Calculated properties

CsBiHf2O6 (space group Pmc21) (compare: mixture) was studied in LDA against the same mixture, where its energy in LDA above the mixture of its competing phases equals 20 meV per atom.
Cs2SrF4 (space group I4/mmm) (compare: mixture) was studied in LDA against the same mixture, where its energy in LDA above the mixture of its competing phases equals 39 meV per atom.